First-principles data

rev-vdW-DF2 with HSE06 band edges run on gallium phosphide, Ru at an interstitial site, each chemical potential set to the energy per atom of the pure element (remark: a lower state may be missing; not checked against measurements) finished: formation energy ΔEf with the Fermi level at the center of the bandgap = 3.31 eV, favoured charge state with the Fermi energy at the middle of the band gap = 0.00 e
HSE06//r2SCAN+rVV10 run on monolayer MoS2, after replacing 11.5 S per nm² by F, reaction S(surface) + 1/2 F2(g) → F(surface) + 1/2 S2(g), 1.40 nm² cell (remark: not checked against measurements) finished: mean ΔE_rxn from zero up to this coverage = -0.49 eV
HSE06 on r2SCAN geometries run on am-InGaZnO4, O atom (bonded to 2 In, 1 Ga and 1 Zn; 2.97 Å from the defect) at an O vacancy holding two H (charge 0; as two H on metals; the missing O was bonded to 1 Ga and 3 Zn; nearest metals Zn at 1.7 Å, Zn at 1.9 Å, Zn at 2.5 Å, Ga at 3.1 Å and In at 3.4 Å) (remark: such values missed their lab check; a learned potential made the glass) finished: electric quadrupole coupling constant C_Q of the O-17 nucleus = -1.58 MHz
r²SCAN run on ruthenium (P63/mmc), Br bound to a monovacancy, bromine uptake from HBr with H2 evolution, at a site bordered by 12 Ru, counting the cost of creating the vacancy (remark: not checked against measurements) finished: energy of solution ΔE_sol (ZPE not included) = 4.61 eV, dissolution energy including zero-point vibrational energy = 4.60 eV
PBEsol on HSE06 geometries run on gallium arsenide, Ga-site vacancy, charge 0, spin 3/2, about C3v symmetry, nucleus: Ga with 4 As at 2.45 to 2.47 Å, 4.63 Å from the atom with the most spin, mean of 6 alike (remark: not a gapped ground state in this method) finished: N↑ − N↓ in the atom's Voronoi cell = 0.023 electrons
HSE06 ΔSCF on r2SCAN+rVV10 geometries run on α-cristobalite SiO2(101) with 4.9 single silanols per nm², C atom (in a molecule with no bond to the surface; bonded to 2 H, N and C; one of 4 alike) of intact adsorbed SiH2(NEt2)2, coverage 0.61 per nm² (remark: its lab check passed, but had no case like this) finished: C 1s XPS peak position on a binding-energy scale zeroed at the adsorbate-free surface's vacuum level and calibrated with one measured line = 291.64 eV
rev-vdW-DF2 run on Al(acac)(CH3)2* → Al(CH3)2* + acac* on the Al/Sc-terminated Al3Sc(111) surface, acac: acetylacetonate (remark: this method puts whole depositions too far uphill) finished: reaction energy for separately adsorbed reactants and products = 0.03 eV
HSE06 ΔSCF on r2SCAN+rVV10 geometries run on pristine (-111) facet of m-HfO2, Hf atom (bonded to 4 N, and to 2 O of the surface) of intact adsorbed Hf(NMe2)4, 0.76 nm⁻² coverage (remark: not checked against measurements; less sure for a transition metal in a compound) finished: Hf 4f7/2 core-level binding energy shift relative to hafnium bonded to 4 nitrogen atoms in gas-phase tetrakis(dimethylamido)hafnium = 0.37 eV
CCSD(T)//ωB97X-D3(BJ) run on polar dissociation of an isolated AlF3(CO) molecule to AlF3⁻ and CO⁺ by electron impact (remark: not checked against measurements) finished: thermochemical onset at 0 K = 13.66 eV
ωB97X-D3(BJ) run on gaseous IrF3(NH2)⁻, triplet, anion of: amidotrifluoroiridium finished: highest F Hirshfeld spin population = 0.08, Hirshfeld Nα − Nβ for the amido ligand = 0.26
RPBE run on tantalum disilicide (P6222), W incorporated on the Ta sublattice (remark: not checked against measurements) finished: formation energy relative to the most stable W site in the extreme Ta-rich limit, where a native defect has zero formation energy = 0.15 eV, formation energy relative to the most stable W site in the extreme Si-rich limit, where a native defect has zero formation energy = 0.00 eV, defect formation energy relative to the lowest-energy W site, with chemical potentials halfway between their extremes = 0.00 eV
ωB97M-V/SMD//B3LYP-D4 run on the aqueous cleavage of the Si-Si bond of SiH2(SiH3)-SiH3 (a cluster model of silicon) by HF2⁻, 3 further explicit waters, etchant at 1 mol/L, an alternative to the lowest path found, associative path (remark: this method missed its lab check) finished: Δ‡G at 25 °C (greatest increase from the reactants or any preceding local minimum) = 109.6 kJ mol⁻¹